Calculated properties

When tetragonal Pb4MgSSe4 (#87) is calculated with rSCAN, the theoretical minimum vertical band gap is 1.320 eV.

We ran r2SCAN meta-GGA on rhombohedral cesium hexafluorotantalate(V) (CsTaF6) (#166) and found that its theoretical minimum vertical band gap is 6.995 eV.

When rhombohedral Y3Ga4N7 (#160) is calculated with HSE06 hybrid DFT, the theoretical minimum vertical band gap is 1.950 eV and the directionally averaged hole effective mass (harmonic mean) is 0.593 mₑ.

When trigonal Mo2W2Se3Te5 (#156) (ε_biax = -3% in the (0001) plane) is calculated with HSE06@PBE, the theoretical minimum vertical band gap is 1.442 eV.

We ran PBE0 on monoclinic InCuBr4 (#12) and found that its theoretical minimum vertical band gap is 2.025 eV.

When tetragonal Pb2Sr3O7 (#139) is calculated with HSE06 hybrid DFT, the theoretical minimum vertical band gap is 2.198 eV.

When GeHfO3 (R3m) is calculated with rSCAN, the theoretical minimum vertical band gap is 4.058 eV.

When monoclinic SnNaF2I (#11) is calculated with MS2, the theoretical minimum vertical band gap is 3.211 eV.

We ran GLLB-SC on trigonal zinc hexafluorozirconate (ZnZrF6) (#163) and found that its theoretical minimum vertical band gap is 10.07 eV.

When triclinic TiZrMg4O8 (#2) is calculated with HSE06 hybrid DFT, the theoretical minimum vertical band gap is 4.692 eV.

When trigonal Sn2Pb4Se5Te (#156) (at a pressure of 6 GPa) is calculated with HSE06 hybrid DFT, the theoretical minimum vertical band gap is 0.155 eV.

When trigonal Sc2S2Te (#164) is calculated with PBEsol+U+SOC, the theoretical minimum vertical band gap is 0.947 eV.

We ran HSE12 on rhombohedral titanium nitride bromide (TiNBr) (#166) (ε_biax = +0.75% in the (0001) plane) and found that its theoretical minimum vertical band gap is 2.696 eV.

When triclinic C4H5BrClN3 (#2) (at a pressure of 1.5 GPa) is calculated with r²SCAN+rVV10, the theoretical minimum vertical band gap is 2.460 eV.

When GeBr2 (P63mc) is calculated with EV93, the theoretical minimum vertical band gap is 2.527 eV.

When rhombohedral AlY3Te6 (#148) (at a pressure of 2 GPa) is calculated with GW (G₀W₀@HSE06), the theoretical minimum vertical band gap is 1.963 eV.

We ran HSE06 hybrid DFT on tetragonal MgCaRb2Sb2 (#115) ([001] axis strained uniaxially by -0.5%) and found that its theoretical minimum vertical band gap is 1.825 eV, its strain energy Es is 0.083 meV per atom and its uniaxial stress (tension positive) is -0.125 GPa.

We ran DD-RSH-CAM on monoclinic C12H28NiP2Se4 (#14) (at a pressure of 1.5 GPa) and found that its theoretical minimum vertical band gap is 5.520 eV.

When tetragonal GaBa2O3Br (#129) is calculated with DFT (PBEsol), the theoretical minimum vertical band gap is 2.070 eV.

When trigonal Bi3ScSb2Te9 (#156) (under uniaxial strain of +1% in the [11-20] direction, other dimensions fixed) is calculated with r²SCAN+D3(BJ), the theoretical minimum vertical band gap is 0.512 eV.

When monoclinic Au3AlO6 (#12) ([010] axis strained uniaxially by -0.5%) is calculated with DD-r²SCANH, the theoretical minimum vertical band gap is 2.680 eV.

We ran GW (G₀W₀@PBE) on tetragonal Zn2CaO3 (#119) and found that its theoretical minimum vertical band gap is 2.841 eV.

We ran HSE06 hybrid DFT on trigonal Zn2BaAs2 (#164) ((0001)-plane biaxial strain: +2%, cell clamped out of plane) and found that its theoretical minimum vertical band gap is 0.657 eV and its median optical transition energy E_med is 3.668 eV.

When triclinic PSnF7 (#2) is calculated with evGW0@PBEsol, the theoretical minimum vertical band gap is 8.291 eV.